{"compound": "In5N2As3", "space_group": "Cm, no. 8", "system": "substitutional Si impurity at the N site (Si_N), 1-in-6 replacement", "method": "DFT (PBEsol)", "near-Fermi-level density of states (DOS, window half-width ≈ 0.4 eV) [states/eV per atom]": 0.194}
{"compound": "Hf2ZrFe9", "space_group": "R-3m, no. 166", "system": "substitutional Mo impurity at the Zr site (Mo_Zr), 1-in-4 replacement", "method": "DFT (PBEsol)", "near-Fermi-level density of states (DOS, window half-width ≈ 0.4 eV) [states/eV per atom]": 1.118, "degree of spin polarisation around EF [%]": -11.08, "total magnetization of the cell [Bohr magnetons]": 47.43, "maximum atom-resolved spin moment [Bohr magnetons]": 1.723}
{"compound": "In2Al4P5Sb", "space_group": "P3m1, no. 156", "method": "DSH", "theoretical widest band gap in the vicinity of the Fermi level [eV]": 1.120, "theoretical occupied-unoccupied gap [eV]": 1.120}
{"compound": "HfWNbC3", "space_group": "P3m1, no. 156", "method": "r2SCAN meta-GGA", "near-Fermi-level density of states (DOS, window half-width ≈ 0.4 eV) [states/eV per atom]": 0.330}